First-principles data

BInNP (P3m1) by LDA -> density of electronic states g(E) within roughly 0.2 eV on either side of the Fermi level 0.373 states/eV per atom
AlNi (R-3m) by LDA -> density of electronic states g(E) within roughly 0.2 eV on either side of the Fermi level 0.405 states/eV per atom, average vF 6.286 10⁵ m/s
AsGa₃NP (P3m1) by revTPSS -> density of electronic states g(E) within roughly 0.2 eV on either side of the Fermi level 0.086 states/eV per atom
OTaTe (Pmn2₁) by PBEsol -> density of electronic states g(E) within roughly 0.2 eV on either side of the Fermi level 0.605 states/eV per atom
ScTaZnAs (Pmmn) by LDA -> density of electronic states g(E) within roughly 0.2 eV on either side of the Fermi level 0.472 states/eV per atom
Cu₂La (P6/mmm) by PBE -> density of electronic states g(E) within roughly 0.2 eV on either side of the Fermi level 0.609 states/eV per atom, average vF 5.429 10⁵ m/s
As₂SnZn (R3m) by r2SCAN -> density of electronic states g(E) within roughly 0.2 eV on either side of the Fermi level 0.031 states/eV per atom
GeNi₂Si (P2₁/m), uniaxial strain ∥ [100]: -1.2% by PBEsol -> density of electronic states g(E) within roughly 0.2 eV on either side of the Fermi level 0.286 states/eV per atom, σ (uniaxial, tension positive) -1.972 GPa
AuInSn₂ (P-3m1) by r²SCAN+SOC -> density of electronic states g(E) within roughly 0.2 eV on either side of the Fermi level 0.326 states/eV per atom, average vF 9.252 10⁵ m/s
CNa₆Se (P-6m2) by PBE -> density of electronic states g(E) within roughly 0.2 eV on either side of the Fermi level 0.214 states/eV per atom
PbGeS2Se2, sheet by MS2 -> density of electronic states g(E) within roughly 0.2 eV on either side of the Fermi level 0.223 states/eV per atom
LuSnPBr (R3m), +0.75% uniaxial strain along [0001] by LDA -> density of electronic states g(E) within roughly 0.2 eV on either side of the Fermi level 0.623 states/eV per atom, average vF 2.360 10⁵ m/s
HfN₄Ti₂Zr (P2/m) by AM05 -> density of electronic states g(E) within roughly 0.2 eV on either side of the Fermi level 0.381 states/eV per atom
AlB₂Mo₂ (Cmmm), same cell size and shape as Mn₂AlB₂ by PBE -> density of electronic states g(E) within roughly 0.2 eV on either side of the Fermi level 0.300 states/eV per atom
CuAl2-type BMo₂, (001) in-plane biaxial strain of +2% by TPSS -> density of electronic states g(E) within roughly 0.2 eV on either side of the Fermi level 0.761 states/eV per atom
O₅TiW (Amm2), uniaxial strain ∥ [010]: -1.6% by BLYP -> density of electronic states g(E) within roughly 0.2 eV on either side of the Fermi level 0.097 states/eV per atom, elastic strain energy 3.237 meV/atom, σ (uniaxial, tension positive) -4.491 GPa